Simulation summary

Within transition-state theory on r²SCAN+rVV10, tricarbonyl(trimethylenemethane)ruthenium adsorbed on Cu(100) bearing 0.5 ML of fourfold-hollow Cl in a centred (2×2) arrangement (1.01 nm² cell) (remark: not checked against measurements) is found to have a log10 of the rate constant of molecular desorption in s⁻¹ (150 °C) of 12.5.
Within r²SCAN+rVV10, trichloro(cyclopentadienyl)hafnium adsorbed on a full inhibitor layer of acetic acid (bound by AcOH + OH* → C2H3O2* + H2O; 6.7 per nm²), less one molecule per cell, on amorphous HfO2 with 6.7 OH/nm² (1.19 nm² cell) (remark: one patch of a glass that a learned potential made) is found to have a shortest distance from the molecule's Hf to an inhibitor's O of 2.09 Å, a height of the precursor's Hf above the undisturbed layer's top heavy atom of 1.7 Å and a net Bader charge of the adsorbed molecule of -0.09 e.
Within transition-state theory on optB88-vdW//r²SCAN+rVV10, tetrakis(dimethylamido)hafnium adsorbed on a full inhibitor layer of 1,3-diisopropylimidazol-2-ylidene (bound by IiPr → C9H15N2* + ½ H2; 1.9 per nm²) on bare Ru(0001) (1.57 nm² cell) (remark: not checked against measurements; with estimated vibrations) is found to have a Arrhenius activation energy of molecular desorption (250 °C) of 0.84 eV, a log10 of the rate constant of molecular desorption in s⁻¹ (150 °C) of 9.1, a log10 of the rate constant of molecular desorption in s⁻¹ (250 °C) of 11.0 and a log10 of the rate constant of molecular desorption in s⁻¹ (350 °C) of 12.3.
Within r²SCAN+rVV10, an inhibitor layer of (dimethylamino)dimethyl(octyl)silane (bound by SiMe2(nOct)(NMe2) → SiC12H28N* + ½ H2) on bare TiN(100) surface (1.78 nm² cell) (remark: this method missed its lab check on layers' densities and losses; this layer may not form) is found to have a reaction energy per added molecule (from 0 to 0.6 per nm²) of -1.24 eV.
(cyclopentadienyl)tris(dimethylamido)hafnium adsorbed on a full inhibitor layer of octylphosphonic acid (bound by OctPO3H2 + OH* → PC8H18O3* + H2O; 4.1 per nm²), less one molecule per cell, on amorphous SiO2 with 4.1 OH/nm² (1.45 nm² cell) was studied in r²SCAN+rVV10 (remark: not checked against measurements; one patch of a glass that a learned potential made; the reference layer relaxed to a lower form; the slab has a lower form), where its molecular adsorption energy (negative if bound) equals -0.87 eV.
Tetrakis(dimethylamido)hafnium adsorbed on a full inhibitor layer of (dimethylamino)trimethylsilane (bound by SiMe3(NMe2) → SiC3H9* + C2H6N*; 1.1 per nm²), less one molecule per cell, on Mo(110) with a (2×1) overlayer of 0.5 ML O in threefold hollow sites (1.82 nm² cell, gas at 10 Pa) was studied in transition-state theory on r²SCAN+rVV10 (remark: not checked against measurements; with estimated vibrations), where its log10 of the equilibrium fractional coverage by the intact molecule, ignoring reactions (250 °C) equals 0.0.
Within optB88-vdW//r²SCAN+rVV10, the reaction [C4H9S]* + AlEt3 → Et* + [C4H9S]AlEt2 (AlEt3 = triethylaluminium) at a full inhibitor layer of butanethiol (bound by BuSH → C4H9S* + ½ H2; 6.1 per nm²), less one molecule per cell, on W (110), bare (1.48 nm² cell) (remark: not checked against measurements; from a constrained structure, not a true saddle; the reference layer relaxed to a lower form) is found to have a transition-state energy (relative to the separated reactants) of 0.83 eV.
Within transition-state theory on optB88-vdW//r²SCAN+rVV10, the reaction Si-H* + RuO4 → Si-(RuO4·H)* on dimerized Si(100)-(2×1) slab bearing one NH2 per dimer along one side of the row and one H per dimer along the other (1.18 nm² cell, gas at 10 Pa) (remark: r2SCAN+rVV10 missed its lab check on sticking probabilities; a lower path may exist; a lower, reacted state exists) is found to have a log10 of the reverse rate constant in s⁻¹ (250 °C) of -15.5 and a log10 of the reaction probability per collision (250 °C) of 0.0.
HfCl4 adsorbed on a full inhibitor layer of pyridine (bound by pyridine → C5H4N* + ½ H2; 4.2 per nm²), less one molecule per cell, on bare Pt(111) (1.67 nm² cell) was studied in r²SCAN+rVV10 (remark: not checked against measurements; it binds more strongly between the inhibitors), where its molecular adsorption energy (negative if bound) equals -0.92 eV.
The reaction C3H9OSi* + H* → C3H10OSi at a full inhibitor layer of (dimethylamino)trimethylsilane (bound by SiMe3(NMe2) + H* → SiC3H9* + C2H7N; 2.3 per nm²) on rutile SnO2(110) bearing 4.7 on-top (terminal) OH and 4.7 bridging OH per square nanometre (1.29 nm² cell) was studied in HSE06-D3(BJ)//r²SCAN+rVV10 (remark: r2SCAN+rVV10 missed its lab check on layers' densities and losses; sensitive to the slab's thickness), where its reaction energy (to the adsorbed products) equals 0.34 eV, its reaction energy (to the separated products) equals 2.55 eV and its desorption energy of the gaseous product equals 2.21 eV.
Within transition-state theory on rev-vdW-DF2//r²SCAN+rVV10, the reaction MoCl5 → MoCl4* + Cl* at a full inhibitor layer of (dimethylamino)trimethylsilane (bound by SiMe3(NMe2) → SiC5H14N* + ½ H2; 0.9 per nm²) on bare NiSi(010), in the setting Pnma, whose b is the shortest axis (1.13 nm² cell, gas at 10 Pa) (remark: not checked against measurements; an unconfirmed saddle; the product can fall back, so it assumes a further step that takes 1 s; the slab has a lower form; with estimated vibrations) is found to have a log10 of the net rate per site in s⁻¹, ignoring competing reactions (250 °C) of 0.5, a log10 of the net rate per site in s⁻¹, ignoring competing reactions (400 °C) of 0.4 and a log10 of the net rate per site in s⁻¹, ignoring competing reactions (550 °C) of 0.3.
The reaction O-H* + MoCl5 → O-MoCl4* + HCl at a full inhibitor layer of trimethoxy(propyl)silane (bound by Si(nPr)(OMe)3 + H* → SiC5H13O2* + CH4O; 2.0 per nm²) on a-WO3 with 4.1 OH/nm² (W native oxide model) (1.46 nm² cell) was studied in optB88-vdW//r²SCAN+rVV10 (remark: not checked against measurements; a surface atom is drawn up, over an unknown barrier; one patch of a glass that a learned potential made), where its reaction energy (from the separated reactants to the adsorbed products) equals -0.61 eV and its reaction energy (from the separated reactants to the separated products) equals 0.14 eV.
The reaction Mo(PhEt)(PhEt·H)* + H2 → MoH(PhEt)* + PhEt·H2 on amorphous Al2O3 with adsorbed O-Mo(PhEt)(PhEt·H)* (OH density 7.2 per nm²) from the addition of bis(ethylbenzene)molybdenum to O-H* with no gas-phase byproduct (2.22 nm² cell) was studied in HSE06-D3(BJ)//r²SCAN+rVV10 (remark: not checked against measurements; a lower path may exist; a spin crossing wasn't calculated; a structure isn't fully relaxed; an unconfirmed saddle; its electronic state is in doubt; one patch of a glass that a learned potential made; the saddle may be that of another motion; the slab has a lower form), where its activation barrier (from the adsorbed state) equals 1.27 eV and its transition-state energy (relative to the separated reactants) equals 1.19 eV.
The reaction Cl* + RuO4 → RuO4Cl* (bound by one of its O in the place of that Cl) on β-phase Si3N4 (0001) facet with areal densities [Cl] = 6.0 nm⁻² and [NH] = 6.0 nm⁻² (1.50 nm² cell, gas at 10 Pa) was studied in transition-state theory on rev-vdW-DF2//r²SCAN+rVV10 (remark: this method missed its lab check on sticking probabilities; a lower path may exist), where its Arrhenius activation energy of the reaction from the adsorbed state (250 °C) equals 1.70 eV, its log10 of the rate constant of the reaction from the adsorbed state in s⁻¹ (250 °C) equals -5.0, its log10 of the reverse rate constant in s⁻¹ (250 °C) equals 0.3 and its log10 of the forward rate per site in s⁻¹, ignoring the reverse reaction (250 °C) equals -14.6.
HfCl4 adsorbed on a full inhibitor layer of trimethoxy(propyl)silane (bound by Si(nPr)(OMe)3 → SiC6H15O3* + ½ H2; 1.4 per nm²), less one molecule per cell, on Co (0001), bare (1.47 nm² cell) was studied in transition-state theory on rev-vdW-DF2//r²SCAN+rVV10 (remark: not checked against measurements; the inhibitors move aside, over an unknown barrier; with estimated vibrations), where its Arrhenius activation energy of molecular desorption (250 °C) equals 2.05 eV, its log10 of the rate constant of molecular desorption in s⁻¹ (150 °C) equals -6.9, its log10 of the rate constant of molecular desorption in s⁻¹ (250 °C) equals -2.2 and its log10 of the rate constant of molecular desorption in s⁻¹ (350 °C) equals 0.9.